First-principles data

r2SCAN gives Ca2MgP2 in Ibam, no. 72 a magnetic moment of 0.00 μB/atom.

HSE06 predicts that Na4Te2(CO3) in P-6m2, no. 187 has a calculated least direct gap of 1.68 eV.

r2SCAN+rVV10 gives CrAsTe3 in P3m1 a formation energy of -0.21 eV/atom.

r2SCAN predicts that K9(CN2)4(N3) in P-1, no. 2 has a volume of 19.2 Å³/atom.